the reaction CH2CCH2* → CH2CCH* + H* on Mo(321) was studied in rev-vdW-DF2 (remark: this method missed its lab check), where its activation energy from the adsorbed reactant equals 0.35 eV and its energy of the activated complex relative to the reactant in the gas phase equals -2.70 eV.
the reaction Ru(CH3C(CH2)CC(CH2)CH3)* → Ru* + CH3C(CH2)CC(CH2)CH3* on Ru(10-11) was studied in optB88-vdW//rev-vdW-DF2 (remark: the same calculation in rev-vdW-DF2 missed its lab check; only an estimate, as no saddle converged), where its activation energy from the adsorbed reactant equals 0.59 eV.